revPBE predicts that monoclinic Y2AlSnSi2 (space group C2/m, monoclinic) (remark: without LO-TO splitting) has a maximum zone-center phonon frequency (no LO-TO splitting) of 295 1/cm.
rev-vdW-DF2 predicts that a freestanding sheet of rhombohedral NiSnBr6 (space group R3, rhombohedral) (1-layer) has a net magnetic moment μ of 0.2 μB/atom.
DFT (PBE) gives orthorhombic TiWV2Ge8 (space group C222, orthorhombic) a formation enthalpy of -0.1 eV per atom.
r2SCAN meta-GGA predicts that the (11-20) surface of ScCdInO4 (space group R3m) (3.4 Å film) has an ionization potential of 6.2 eV.
rVV10 gives trigonal ScSnGeSbS5 (space group P3m1, trigonal) a conduction-band effective mass of 0.70 m_0.
DFT-LDA predicts that a neutral Co-on-Al antisite defect (Co_Al) (next to 6 Al, 4 Co and 4 Ir) in tetragonal IrCoCuAl3 (space group P4mm, tetragonal) (24-atom supercell, referenced to the pure elements) (remark: doubtful: it includes the strain energy of another functional's geometry) has a formation enthalpy of 2.2 eV.
r2SCAN meta-GGA predicts that tetragonal La2MnCoSn2 (space group P-4m2, tetragonal) has a net magnetic moment μ of 0.9 μB/atom.
MACE-MPA-0 (machine-learned potential) predicts that PtNiGe2 (space group P21/m) has a formation enthalpy of -0.4 eV per atom.
DFT (PBE) predicts that rhombohedral ordered InP0.5Sb0.5 (11-20) (space group R3m, rhombohedral) (8.9 Å thick) has a surface energy per unit area of 0.4 J m⁻².
In experiments on NbSe2 (P63/mmc), the density is 6.3 g/cm³. PBE+D3(BJ) predicts that rhombohedral NbSe2 (space group R-3m, rhombohedral) has a unit cell dimension a of 3.411 angstrom, a unit-cell parameter c of 18.94 angstrom, a mass per unit volume of 6.549 g/cm³, an average distance from each atom to its closest neighbor of 2.594 angstrom and an average layer-to-layer distance of 6.314 angstrom.
DFT (PBE) gives trigonal Ge3C (11-20) (space group P3m1, trigonal) (5.4 Å thick) an electronic DOS in a window of about ±0.2 eV centered on the Fermi energy of 0.633 states/eV per atom.
LAK gives Ge2SSe (space group P21/m) (remark: doubtful: it includes the strain energy of another functional's geometry) a formation enthalpy of -0.2 eV per atom.